First-principles data

According to HSE06 hybrid DFT, Sr4Zn2As2BiSb (space group Cm) (remark: doubtful: it includes the strain energy of another functional's geometry) has an energy of mixing from Sr2ZnAsBi and Sr2ZnAsSb in the Cmc21 structure of 0.599 meV/atom.